Calculated properties

[DFT (r2SCAN)] AgAuSrSnCl6 (No. 146): E_f = -1.29 eV/atom
[DFT (r2SCAN)] TaVSi2As2 (No. 99): E_f = -0.50 eV/atom
[DFT-PBEsol] CaLaPt2Zn2 (No. 164): E_f = -0.76 eV/atom
[DFT (LDA)] VWS4 (No. 38) (remark: doubtful: it includes the strain energy of another functional's geometry): E_f = -1.04 eV/atom
[MACE-MPA-0 (machine-learned potential)] TiRhCo4 (No. 216): E_f = -0.21 eV/atom
[DFT (LDA)] Cd2ZnHgTe4 (Pm): E_f = -0.29 eV/atom
[DFT (r2SCAN)] WVPd4 (No. 123): E_f = -0.14 eV/atom
[MACE-MPA-0 (machine-learned potential)] Ti2CuAl3 (No. 166): E_f = -0.38 eV/atom
[hybrid DFT (HSE06)] W4GaGeC2 (P-6m2) (remark: doubtful: it includes the strain energy of another functional's geometry): E_f = 0.14 eV/atom
[SevenNet-0 (machine-learned potential)] Ta3NbW2 (No. 123): E_f = -0.15 eV/atom
[hybrid DFT (HSE06)] cubic double perovskite Ba2ZnWO6: E_f = -2.50 eV/atom
[DFT (r2SCAN)] LaScSe2 (No. 123): E_f = -1.89 eV/atom
[optB88-vdW] Ti2VMoN4 (P-6m2) (remark: doubtful: it includes the strain energy of another functional's geometry): E_f = -1.33 eV/atom
[HSE06+D3(BJ)] BiSbS2Br2 (P-1): E_f = -0.69 eV/atom
[r2SCAN-L] PbGe2Si2 (No. 160) (remark: doubtful: it includes the strain energy of another functional's geometry): E_f = 0.24 eV/atom
[HSE06+D3(BJ)] Sn4Se5S (No. 10): E_f = -0.45 eV/atom
[DFT (r2SCAN)] LuSeF (P63/mmc): E_f = -3.03 eV/atom
[PET-OMat-S (machine-learned potential)] Sr2NiAuN (No. 123): E_f = -0.65 eV/atom
[DFT (r2SCAN)] Sr2Sn4Sb3As (No. 8): E_f = -0.52 eV/atom
[PET-OMat-S+D3(BJ) (machine-learned potential)] Ga4BSb5 (No. 119): E_f = 0.09 eV/atom
[DFT-PBEsol] TiRuIrGa (No. 216): E_f = -0.79 eV/atom
[r2SCAN+SOC] AuAg3In2 (No. 38): E_f = -0.08 eV/atom
[r2SCAN+rVV10] Tl3SCl (C2/m): E_f = -0.70 eV/atom
[hybrid DFT (HSE06)] Ti5Cu (Cmmm): E_f = 0.07 eV/atom
[SevenNet-0 (machine-learned potential)] Sc4O2SbTe (No. 187): E_f = -1.82 eV/atom
[PET-OMat-S (machine-learned potential)] CuTaSn (P63/mmc): E_f = 0.16 eV/atom
[BLYP] RuIrNiAl3 (No. 156): E_f = -0.83 eV/atom
[rVV10] AsPTe3 (No. 8): E_f = 0.08 eV/atom
[hybrid DFT (HSE06)] HfMoTiN3 (No. 164): E_f = -1.19 eV/atom
[AM05+SOC] Mg2ScAu (No. 216): E_f = -0.43 eV/atom
[DFT (r2SCAN)] LaAuS2 (No. 166): E_f = -1.54 eV/atom
[r2SCAN+rVV10] CdZn5S4Se2 (P3m1) (remark: doubtful: it includes the strain energy of another functional's geometry): E_f = -0.89 eV/atom